Simulation summary

VW$_{2}$S$_{4}$ (C2/m) was studied in r2SCAN, where its net magnetization equals 0.43 μ_B/atom. YGeNO$_{2}$ (Imma) was studied in PBEsol, where its cell volume per atom equals 10.7 Å³/atom. Li$_{2}$YAlO$_{4}$ (I$\bar{4}$2m) was studied in TASK, where its hole effective mass m$_{h}$* harmonically averaged over directions equals 2.209 mₑ. Sc$_{6}$As$_{2}$PSe$_{3}$ (C2/m) (+2.4% [100] uniaxial strain, lateral dimensions fixed) was studied in LDA, where its electronic DOS in a window of about ±0.4 eV centered on the Fermi energy equals 0.390 states/eV per atom, its E$_{strain}$ equals 6.505 meV atom⁻¹ and its stress along the uniaxial loading direction (positive for tension) equals 4.459 GPa.